orthorhombic La2Au3Ga [Pmm2] by PET-OMAD-S (machine-learned potential) (remark: doubtful: it relaxed to a cell whose proportions differ from the given one's by over 8%; without LO-TO splitting) -> highest optical phonon frequency at Γ 180 cm-1